Simulation summary

formula	space group	case	method	remark	result
Cu3VSe4	I-42m	-	r2SCAN	-	volume per atom 20.7 Å³/atom
RuRh4Pd2	R-3m	-	PBEsol	-	modulus of elasticity in shear 127 GPa; Young's modulus 331 GPa
GdHg7Zn8PSe8S7	Cm	-	r2SCAN+rVV10	the magnetic order is undecided	maximum magnetic moment on an individual atom 6.96 Bohr magnetons; net magnetization 0.11 T; energy advantage of parallel spin alignment over the best alternative arrangement 0.0 meV per magnetic atom
CaPb2S3(131) surface	C2/m	-	r2SCAN+rVV10	-	specific surface energy 0.43 J/m2
NaZr2Nb2Ge2O	P4/nmm	-	r2SCAN	-	heat of formation -1.12 eV per atom
aeschynite-type YCrWO6	-	-	r2SCAN	-	modulus of elasticity in shear 99 GPa; Young's modulus 251 GPa
LiSc3O4(100) surface	I4/mmm	slab: large	r2SCAN	-	H adsorption energy (r2SCAN) -0.86 eV
W4GeSi7	P4mm	-	r2SCAN	-	modulus of elasticity in shear 201 GPa; Young's modulus 466 GPa